Calculated properties

- Re3W6Ti (P4/mmm, #123): GGA-PBEsol bulk modulus 319 GPa
- Co20MoTa2B6 (Fm-3m, #225): r²SCAN bulk modulus 241 GPa
- Ca3YSe3I (Pm-3m): r²SCAN+rVV10 bulk modulus 58 GPa
- Sn4Pt4HfLu3 (P-62m, #189): r²SCAN bulk modulus 130 GPa